DFT results

When monoclinic Ca4Ni3C3N2 (space group C2/m) is calculated with DFT-LDA, the shear modulus of elasticity is 44 GPa and the modulus of elasticity is 113 GPa.